crystal  space group  theory  calculated smallest direct gap [eV]
In2CF2  #164  B1WC  0.400
CsRbPb2Br6  P4/mmm  DFT-PBEsol  1.435